DFT results

Q: What does r2SCAN+rVV10//rev-vdW-DF2 give for NO_ads → N_ads + O_ads on O-precovered Mo(110), with 10.7 × 10^14 O atoms/cm² already on the surface (slab cell with a surface area of 1.12 nm²) (remark: not checked against measurements; the layer rearranges into a higher form than its reference, and a lower one may exist; the layer has a lower arrangement that the search missed)?
A: The reaction energy (each species adsorbed separately) is -3.38 eV.

Task: estimate the RPBE//rev-vdW-DF2 result for the reaction RuCl2(CO)3* → RuCl(CO)3* + Cl* on Ru(0001) (remark: this method puts whole depositions too far uphill).
Answer: reaction energy (each species adsorbed separately) -0.64 eV